Calculated properties

Within r2SCAN, Sr on Hf's site next to interstitial F in monoclinic HfO2 (space group P21/c) (remark: Sr_Hf–F_i can rearrange into a lower defect) is found to have a metastable (-2/-3) level relative to the valence band maximum of 1.17 eV. A complex of fluorine replacing oxygen and magnesium replacing aluminum in θ-alumina was studied in r2SCAN, where its metastable (-1/-2) level relative to the valence band maximum equals 5.33 eV. A complex of boron replacing silicon and boron replacing silicon in HfSiO$_4$ (hafnium silicate) (space group I4$_1$/amd) was studied in r2SCAN, where its metastable (-1/-2) level relative to the valence band maximum equals 0.85 eV. A complex of tin replacing indium and a zinc vacancy defect in InGaZnO$_4$ (IGZO) (space group P2/m) (ordered alloy) was studied in r2SCAN (remark: the host may rearrange around Sn_In–v_Zn(+1); Sn_In–v_Zn can rearrange into a lower defect), where its metastable (+1/0) level relative to the valence band maximum equals -0.14 eV. A complex of aluminum replacing titanium and nitrogen replacing oxygen in anatase titanium dioxide (space group I4$_1$/amd) was studied in HSE06, where its metastable (+5/+4) level relative to the valence band maximum equals 1.12 eV, its metastable (+5/+4) level's depth below the conduction band minimum equals 2.53 eV, its metastable (+4/+3) level relative to the valence band maximum equals 2.44 eV, its metastable (+4/+3) level's depth below the conduction band minimum equals 1.21 eV, its metastable (+3/+2) level relative to the valence band maximum equals 2.42 eV and its metastable (+3/+2) level's depth below the conduction band minimum equals 1.23 eV. A complex of a tin vacancy defect and hydrogen at an interstitial site in rutile tin dioxide (space group P4$_2$/mnm) was studied in r2SCAN (remark: the host may rearrange around v_Sn–H_i(0); v_Sn–H_i can rearrange into a lower defect), where its metastable (0/-1) level relative to the valence band maximum equals 0.94 eV. Within HSE06, a complex of oxygen at an interstitial site and oxygen at an interstitial site in 4H-silicon carbide is found to have a metastable (+1/0) level relative to the valence band maximum of 0.34 eV, a metastable (+1/0) level's depth below the conduction band minimum of 2.80 eV, a metastable (-1/-2) level relative to the valence band maximum of 0.80 eV and a metastable (-1/-2) level's depth below the conduction band minimum of 2.34 eV. Within HSE06, a complex of beryllium replacing aluminum and hydrogen at an interstitial site in AlAs (aluminum arsenide) (remark: Be_Al–H_i(-2) is lower with its parts further apart) is found to have a metastable (-1/-2) level relative to the valence band maximum of 0.84 eV and a metastable (-1/-2) level's depth below the conduction band minimum of 1.25 eV.